With r²SCAN+rVV10, we obtain for interstitial Ta in orthorhombic Sb2Se3 in Pnma (remark: the spin is unsure; a lower state may be missing) a unpaired electrons (charge +5) of 0.0, a unpaired electrons (charge +1) of 0.0 and a unpaired electrons (charge -1) of 0.0. Calculations on Pt on Mg's site in MgZnSe2 in P-4m2 (an ordered alloy) with r²SCAN+rVV10 (remark: the spin is unsure) yield a unpaired electrons (charge 0) of 2, a unpaired electrons (charge -1) of 1, a unpaired electrons (charge -2) of 0.0, a local moment on the Pt atom (charge 0, in its PAW sphere) of 0.94 μB and a local moment on the Pt atom (charge -1, in its PAW sphere) of 0.52 μB. Calculations on N(O) in YAG (YAG) with r²SCAN (remark: the spin is unsure) yield a unpaired electrons (charge +3) of 2.